First-principles data

GGA-PBEsol predicts that LaIr2Zn2B (P4/mmm) has an energy of formation of -0.53 eV/atom.
rVV10 predicts that Bi<sub>5</sub>Ti<sub>2</sub>O<sub>12</sub> (C2/m) (remark: doubtful: it includes the strain energy of another functional's geometry) has an energy of formation of -1.95 eV/atom.